Calculated properties

| Formula | Symmetry | System | experiment | Method | Remark | Theoretical band gap [eV] |
|---|---|---|---|---|---|---|
| Li₃Ru | P6₃/mmc, No. 194 | - | - | DFT-HSE06 | - | 0.00 |
| Ti₆O | P3̄1m, No. 162 | - | - | r2SCAN+rVV10 | - | 0.00 |
| InGa₂Ge | P4/mmm, No. 123 | - | - | OFR2 | - | 0.00 |
| Nb₂PtAu | Cmmm, No. 65 | - | - | DFT (LDA) | - | 0.00 |
| Sr₂TlTaO₆ | C2/m, No. 12 | - | - | DFT-HSE06 | - | 3.56 |
| Pb2Cd2SSe3 | Pm | +3.6% shear strain between [001] and [010] | - | mTASK | - | 1.26 |
| Mg₃ZnTe₄ | R3̄m, No. 166 | - | - | DFT-HSE06 | - | 0.26 |
| BaSn₂O₃ | Imma, No. 74 | - | - | PBEsol+D3(BJ) | - | 0.66 |
| NaAlH₄ | Cmcm, No. 63 | - | - | DFT-HSE06 | - | 6.05 |
| ZnAl₂GeN₄ | Pm, No. 6 | - | - | GW (G0W0@r2SCAN) | - | 3.38 |
| Ru2PtNi | Cmmm | - | - | vdW-DF3-opt2 | - | 0.00 |
| LuScTa₂O₈ | P2, No. 3 | - | - | DFT-HSE06 | - | 5.79 |
| alpha-O | C2/m | - | - | DFT (LDA) | - | 1.36 |
| MgZnO2 | I41/amd | -1.5% biaxial strain in the (001) plane | Mg0.5Zn0.5O (alloy): band gap 4.5 eV (film) | GW (G0W0@r2SCAN) | - | 4.12 |
| CuBC₄N₄ | P4̄3m, No. 215 | - | - | r2SCAN+D3(BJ) | - | 3.48 |
| Co₂PdNi₃As₃ | Amm2, No. 38 | - | - | DFT-PBEsol | - | 0.00 |
| MnBeZn₂O₄ | I4̄2m, No. 121 | uniaxial strain ε = -2.4% along [110] | - | PBEsol+DMFT | - | 2.82 |
| antifluorite Na2S | Fm-3m | - | - | WC | - | 2.41 |
| VW3CN3 | Pmm2 | - | - | PBEsol+DMFT | - | 0.00 |
| LaInCN2O2 | P3m1 | - | - | PBE0 | - | 4.32 |
| Ta2N | P-31m | - | Ta2N (hexagonal, P63/mmc): band gap 0 eV (metallic, no gap) | DFT-HSE06 | - | 0.00 |
| Ta₂ZrSi₂C₅ | P3m1, No. 156 | lattice parameters set to Ta₂TiSi₂C₅ values | - | DFT-HSE06 | - | 0.00 |
| Mo₂N | R3̄m, No. 166 | at 8 GPa | Mo2N (phase not stated) at ambient pressure: band gap 0 eV (a metal, no gap) | HISS | - | 0.00 |
| Na₂NiO₂ | P3̄m1, No. 164 | - | - | DFT-PBEsol | - | 0.00 |
| Te₂Se | R3m, No. 160 | - | - | HSEsol | - | 0.71 |
| MgMn₂O₃ | Immm, No. 71 | lattice parameters set to MgCu₂O₃ values | - | DFT-HSE06 | doubtful | 1.63 |
| Na3RbAg2Bi2 | Pm | - | - | DFT (LDA) | - | 0.20 |
| TaIrCuAl | F4̄3m, No. 216 | - | - | B3PW91 | - | 1.17 |
| CaInGaTe2S2 | P1 | - | - | PBE0 | - | 3.48 |
| Ba₂AlTaO₆ | Fm3̄m, No. 225 | at 10 GPa | - | DFT-PBEsol | - | 3.66 |
| GaPV₂O₈ | C2/m, No. 12 | lattice parameters set to AlGaV₂O₈ values | - | PBEsol+DMFT | - | 0.40 |
| KB₂BiO₆ | R3̄, No. 148 | - | - | DD-r2SCANH | - | 4.47 |